When initially clean RuAl(110) after adsorption of 8.0 N atoms per nm² (1.00 nm² cell) is calculated with r2SCAN+rVV10 (remark: a rebuilt layer, which a real surface needn't reach; from a provisional projection; r2SCAN+rVV10's magnetism here may be an artefact), the mean ICOHP of the intact Ru–Al back bonds before modification, for surface Ru bonded to 1 N of the added atoms is -1.82 eV and the ICOHP_avg,after of retained Ru–Al back bonds for surface Ru coordinated by 1 added N is -1.56 eV.

We ran r2SCAN+rVV10 on AlN(0001) after 1.0 HF per nm² adsorb on a surface having three Al–OH and one Al–H₂O per four top-layer Al atoms (1.00 nm² cell) (remark: a rebuilt layer, which a real surface needn't reach; from a provisional projection; the polar slab has an unscreened field; the starting surface has a lower form) and found that its mean ICOHP of the intact N–Al back bonds before modification, for surface N bonded to 1 H of the added atoms is -5.66 eV and its ICOHP_avg,after of retained N–Al back bonds for surface N coordinated by 1 added H is -5.46 eV.